First-principles data

Ag-for-Ni substitution in amorphous Ni55W45, unweighted average over sites | PBEsol on r2SCAN geometries (remark: not checked against measurements; a learned potential made the glass) | site-substitution energy against elemental bulk Ag and Ni: 1.74 eV
Be-for-Ru substitution in amorphous Ru80P20, unweighted average over sites | r²SCAN (remark: not checked against measurements; a learned potential made the glass) | site-substitution energy against elemental bulk Be and Ru: -0.37 eV
Zr in place of one Si atom 4.4 Å below the Si-terminated tetragonal WSi2(112) surface | r2SCAN+rVV10 on rescaled rev-vdW-DF2 geometries (remark: the same calculation in rev-vdW-DF2 missed its lab check on pure metals) | reaction energy ΔE for host + Zr(s) → Zr-substituted host + Si(s): 1.51 eV
substitutional Zr at the Ti site 1.3 Å below the Al-terminated Al3Ti(110) surface | r2SCAN+rVV10 on rescaled rev-vdW-DF2 geometries (remark: the same calculation in rev-vdW-DF2 missed its lab check on pure metals) | reaction energy ΔE for host + Zr(s) → Zr-substituted host + Ti(s): -0.11 eV | seg. energy (ref. like site at depth 4.0 Å, negative favors this site): -0.04 eV
substitutional Mg at the Zr site 4.3 Å below the Si-terminated ZrSi2(021) surface, in the c < a < b setting | rev-vdW-DF2 (remark: this method missed its lab check on pure metals) | reaction energy ΔE for host + Mg(s) → Mg-substituted host + Zr(s): 3.14 eV | seg. energy (ref. like site at depth 4.6 Å, negative favors this site): 0.11 eV
V atom occupying an W site in amorphous W36Si14N50, unweighted average over sites | RPBE on r2SCAN geometries (remark: not checked against measurements; a learned potential made the glass) | site-substitution energy against elemental bulk V and W: -1.30 eV
single Rh-for-Co substitution in the surface plane of CoSi2(110) with mixed Co/Si termination | BEEF-vdW on rescaled rev-vdW-DF2 geometries (remark: the same calculation in rev-vdW-DF2 missed its lab check on pure metals) | Rh-for-Co substitutional energy E_subst (reference states: pure solid Rh, pure ferromagnetic solid Co): -0.82 eV | seg. energy (ref. like site at depth 3.8 Å, negative favors this site): -0.86 eV
Al-terminated NiAl(100) surface with one Al atom at 2.9 Å depth replaced by Sb | r2SCAN+rVV10 on rescaled rev-vdW-DF2 geometries (remark: the same calculation in rev-vdW-DF2 missed its lab check on pure metals; the clean slab may be magnetic) | reaction energy of Sb-for-Al substitution by SbH3 gas, with 3/2 H2(g) and solid Al as by-products: 0.91 eV
Y-for-Pd substitution in amorphous Pd80Si20, unweighted average over sites | RPBE on r2SCAN geometries (remark: not checked against measurements; a learned potential made the glass) | site-substitution energy against elemental bulk Y and Pd: -1.54 eV
Zn-doped ferromagnetic Ni(100) (one Ni site substituted, 5.2 Å below the surface) | rev-vdW-DF2 (remark: this method missed its lab check on pure metals) | Zn-for-Ni substitutional energy E_subst (reference states: pure solid Zn, pure ferromagnetic solid Ni): -0.45 eV
Pd on Ir's site in amorphous Ir45Ta55, mean over sites | r²SCAN (remark: not checked against measurements; a learned potential made the glass; only 2 sites gave a value) | site-substitution energy against elemental bulk Pd and Ir: 0.60 eV
Ni in place of one Si atom 0.7 Å below the Si/Ti-terminated TiSi(210) surface, axes b < c < a | rev-vdW-DF2 (remark: this method missed its lab check on pure metals) | E_f(Ni_Si) referenced to solid Si and FM bulk Ni: 1.02 eV | seg. energy (ref. like site at depth 5.0 Å, negative favors this site): 0.16 eV
Nb in place of one Ir atom 0.3 Å below the Al/Ir-terminated IrAl(110) surface | BEEF-vdW on rescaled rev-vdW-DF2 geometries (remark: the same calculation in rev-vdW-DF2 missed its lab check on pure metals) | reaction energy ΔE for host + Nb(s) → Nb-substituted host + Ir(s): 1.39 eV | seg. energy (ref. like site at depth 4.4 Å, negative favors this site): -1.26 eV
Rh(110) slab with a single Pd-for-Rh substitution at 1.2 Å depth | r2SCAN+rVV10 on rescaled rev-vdW-DF2 geometries (remark: the same calculation in rev-vdW-DF2 missed its lab check on pure metals) | reaction energy ΔE for host + Pd(s) → Pd-substituted host + Rh(s): 0.21 eV | seg. energy (ref. like site at depth 5.2 Å, negative favors this site): -0.09 eV
Ru(10-11) slab with a single Ni-for-Ru substitution at 4.4 Å depth | rev-vdW-DF2 (remark: this method missed its lab check on pure metals) | E_f(Ni_Ru) referenced to solid Ru and FM bulk Ni: 0.38 eV
Ag substituted for a single top-layer N atom at the (100) face of TiN, structural relaxation displaces silver from the site | rev-vdW-DF2 (remark: this method missed its lab check on pure metals) | substitutional energy of Ag in place of N (Ag from bulk Ag, N to NH3 gas − 3/2 H2): 2.36 eV | seg. energy (ref. like site at depth 4.3 Å, negative favors this site): -5.75 eV